We ran r²SCAN on Ta2MgN3 (P63/mcm) and found that its elastic shear modulus is 220.3 GPa and its modulus of elasticity is 529 GPa.
When Mg3Se2S (P-3m1) is calculated with r2SCAN+rVV10, the magnetization M is 0.00 μB/atom.
We ran r²SCAN on orthorhombic silver aluminum oxide and found that its B0 is 122 GPa.
We ran r2SCAN+rVV10 on Zn2CaP2 (P-3m1) and found that its theoretical Eg^dir is 1.43 eV.
We ran HSE06 with independent particles, at long wavelengths on MnBF5 (C2/c) and found that its static-limit birefringence Δn(0) at the HSE06 independent-particle level is 0.022 and its static refractive index (HSE06, independent-particle approximation) is 1.37.
When K2NaTlO3 (P21/c) is calculated with r²SCAN, the magnetization M is 0.00 μB/atom.
When ordered Cd0.75Zn0.25Se (P-43m) is calculated with HSE06 with independent particles, at long wavelengths, the static-limit birefringence Δn(0) at the HSE06 independent-particle level is 0.000 and the static refractive index (HSE06, independent-particle approximation) is 2.41.
We ran r2SCAN+D4 on Bi2SeS2 (R-3m) and found that its V/N is 27.4 Å³ per atom.